Zn₂GeS₄ (#82) by DFT-HSE06 -> magnetic moment 0.00 μB per atom
dolomite-type SrSn(BO₃)₂ (#148) by r2SCAN+rVV10 -> magnetic moment 0.00 μB per atom
Cu₃Ga₃Se₄S₂ (#5) by DFT-HSE06 -> magnetic moment 0.00 μB per atom
Cu₂BeI₄ (#121) by r2SCAN+rVV10 -> magnetic moment 0.00 μB per atom
Cs₂CdPb₄ (#44) by r2SCAN+rVV10 -> magnetic moment 0.00 μB per atom
YRh₆Si₃B (#187) by DFT-PBEsol -> magnetic moment 0.00 μB per atom
Hf3GeO8 (P2/c) by DFT-r2SCAN -> magnetic moment 0.00 μB per atom
La₅AcIn₂ (#123) by DFT-PBEsol -> magnetic moment 0.00 μB per atom
Be₃Al₃C₃N (#160) by DFT-r2SCAN -> magnetic moment 0.00 μB per atom
Ba2Zn2I (R-3m) by r2SCAN+rVV10 -> magnetic moment 0.00 μB per atom
ZrNiIr2 (P4/mmm) by DFT-r2SCAN -> magnetic moment 0.00 μB per atom
ZrMoGe (#62) by DFT-r2SCAN -> magnetic moment 0.00 μB per atom
KCoClF₃ (#100) by r2SCAN+rVV10 -> magnetic moment 0.00 μB per atom
BaAl₂Te₄ (#97) by r2SCAN+rVV10 -> magnetic moment 0.00 μB per atom
KGaSnO₄ (#33) by DFT-r2SCAN -> magnetic moment 0.00 μB per atom
PbB2O4 (R-3) by DFT-r2SCAN -> magnetic moment 0.00 μB per atom
zirconium diselenide (ZrSe₂) (#166) by HSE06+D3 -> magnetic moment 0.00 μB per atom
Ge4As3P5 (Cm) by optB86b-vdW -> magnetic moment 0.00 μB per atom
KLaCdO₃ (#160) by DFT-r2SCAN -> magnetic moment 0.00 μB per atom
LaCd₂SbO₆ (#4) by DFT-r2SCAN -> magnetic moment 0.00 μB per atom
PtSi₂P₂ (#9) by r2SCAN+rVV10 -> magnetic moment 0.00 μB per atom
sodium orthovanadate (Na₃VO₄) (#31) by DFT-r2SCAN -> magnetic moment 0.00 μB per atom
SrCu (#194) by DFT-r2SCAN -> magnetic moment 0.00 μB per atom
Ba₂(O₂)F₂ (#12) by DFT-r2SCAN -> magnetic moment 0.00 μB per atom
KPd₂Si₂ (#139) by DFT-r2SCAN -> magnetic moment 0.00 μB per atom
Cs₂PbCl₂F₂ (#139) by r2SCAN+rVV10 -> magnetic moment 0.00 μB per atom
Yb₄Pd₇Ge₆ (#229) by DFT-r2SCAN (remark: the magnetic order is undecided) -> magnetic moment 0.05 μB per atom
GeCN₂ (#13) by DFT-r2SCAN -> magnetic moment 0.00 μB per atom
WB₂Se₃S (#156) by rev-vdW-DF2 -> magnetic moment 0.00 μB per atom
TcBe₂ (#227) by DFT-PBE -> magnetic moment 0.00 μB per atom
Li₃Pd₂H₅ (#71) by DFT-r2SCAN -> magnetic moment 0.00 μB per atom
Be2PtSe3 (Cc) by DFT-r2SCAN -> magnetic moment 0.00 μB per atom